DFT results

ordered Mg0.75Cd0.25Te (P-43m), substitutional P on the Cd site (P_Cd), an ordered alloy / DD-RSH-CAM / minimum stable charge state: -3 e
AlH2Cl* → AlH2* + Cl* on Al/Cu-terminated η2-CuAl(001) (axes b < c < a) / optB88-vdW//rev-vdW-DF2 (remark: the same calculation in rev-vdW-DF2 missed its lab check) / energy barrier for the surface reaction from the adsorbed initial state: 0.24 eV / transition-state energy referenced to the vapor-phase reactant: -1.88 eV
HfO2(-111) (monoclinic, hydroxylated, 2.3 terminal OH + 2.3 bridging OH + 2.3 H2O per nm²), C atom (bonded to 3 H and C; one of 4 alike) of intact adsorbed Hf(NEtMe)4, coverage 0.76 per nm² / r2SCAN on r2SCAN+rVV10 geometries (remark: at best metastable, as a reacted form is lower; a bond of the surface opens) / Bader atomic charge q(C) in the electronic ground state: 0.01 e / q_Bader(C) with the core hole (hole charge included): -1.09 e / Bader electrons gained by the adsorbate upon core-hole creation (overestimates the charge transfer): 0.10 / max–min spread in initial-state C 1s chemical shifts among like atoms: 0.11 eV
ZB gallium arsenide, substitutional Zr on the Ga site (Zr_Ga), charge 0, spin 1/2, about D2 symmetry, nucleus: Ga with 4 As at 2.44 to 2.46 Å, 4.05 Å from the atom with the most spin, mean of 4 alike / HSE (remark: the isotropic part lacks core polarization) / gallium-69 contact hyperfine constant: 109 MHz / ⁶⁹Ga anisotropic hyperfine parameter b (A∥ = a + 2b): 2.39 MHz
silver (Ag) (Fm-3m), bound vacancy–nitrogen pair / RPBE on rescaled r2SCAN geometries (remark: not checked against measurements; a site further from the vacancy may bind it more) / common logarithm of the vacancy content per matrix atom that puts half of the N in N–vacancy complexes at 100 °C: -2.0 / common logarithm of the vacancy content per matrix atom that puts half of the N in N–vacancy complexes at 400 °C: -1.6 / common logarithm of the vacancy content per matrix atom that puts half of the N in N–vacancy complexes at 800 °C: -1.3
reaction Ru(acac)2(CO)2* → Ru(CH3C(O)CC(CH3)O)(acac)(CO)2* + H* on Al-terminated RuAl(100) precovered with 14.9 Al per nm², 1.61 nm² cell, acac: acetylacetonate / harmonic transition-state theory on r2SCAN+rVV10//rev-vdW-DF2 (remark: the same calculation in rev-vdW-DF2 missed its lab check on clean surfaces' barriers; the program warned about an electronic state; an adsorbed state may be short-lived; the layer is metastable; may be too fast, as any rise to the separated fragments isn't counted) / log10 of the forward rate constant in s⁻¹ at 200 °C: -1.3 / log10 of the forward rate constant in s⁻¹ at 300 °C: 1.1 / log10 of the forward rate constant in s⁻¹ at 400 °C: 2.9
luzonite Ga3AlAs4 (P-43m), Re on Ga's site, an ordered alloy / DD-RSH-CAM / shortest Re–As bond length, q = +2: 2.40 Å / Re off-site displacement, q = +2: 0.02 Å / shortest Re–As bond length, q = +1: 2.39 Å / Re off-site displacement, q = +1: 0.01 Å / shortest Re–As bond length, q = 0: 2.39 Å / Re off-site displacement, q = 0: 0.00 Å
AlN(10-10) with 1 ML of NH2 on Al and 1 ML of H on N (1 ML = one per top-layer atom of that element), surface N atom (bonded to 2 H and Al, and to W of the adsorbate; donating an H bond to N; 0.2 Å above the adsorbate-free surface's top heavy atom) beside reacted WF6 (split into F5H2NW (with NH2 from the slab, on N) and F (on Al)), coverage 1.08 per nm² / r2SCAN ΔSCF on r2SCAN+rVV10 geometries (remark: its lab check passed, but had no case like this; other products may be lower) / BE(N 1s) relative to E_vac of the surface prior to adsorption (single-line experimental calibration): 402.59 eV / N 1s binding energy shift relative to the substrate peak: 1.72 eV / ΔBE_initial(N 1s) vs. substrate peak: 1.00 eV / core-hole screening contribution to the N 1s BE shift relative to the substrate signal: 0.72 eV
reaction Co(iPr-amd)2(g) + 4 SiH3Cl(g) → CoSi2(s) + 2 HiPr-amd(g) + 2 SiCl2(g) + 5 H2(g), HiPr-amd: N,N'-diisopropylacetamidine, iPr-amd: N,N'-diisopropylacetamidinate / ωB97M(2) with measured sublimation enthalpies and rev-vdW-DF2's formation energy of the solid (remark: the same calculation in ωB97M-V missed its lab check) / reaction enthalpy at 298 K: 0.18 eV
scandium trialuminide (Al3Sc) (Pm-3m), L12 structure, in biaxial tension in (111), equal strains in the plane, free along its normal / r²SCAN (remark: not checked against measurements; in r2SCAN an instability sets in before the peak) / theoretical biaxial strength at the first true-stress peak: 14.4 GPa / in-plane equibiaxial strain ΔL/L_0 at the stress peak: 20 % / ideal strength normalized by the biaxial modulus: 0.061
Ru substituting for Ni at the (101) twin boundary in MnP-type NiSi, substituting for Ni 1.8 Å from the boundary plane, one solute atom per 1.01 nm² / r²SCAN (remark: not checked against measurements) / solute segregation energy, referenced to a substitutional site in bulk NiSi (negative values favour segregation): 0.21 eV
pre-reaction complex of the gas-phase ligand exchange SiBr(CH3)3 + Al(CH3)3 → Si(CH3)4 + Al(CH3)2Br, singlet / ωB97X-D3(BJ) / ΔS with respect to the free reactants at 298 K and 1 bar: -156.0 J/(mol K) / q_Hirshfeld (first reactant fragment): 0.26 e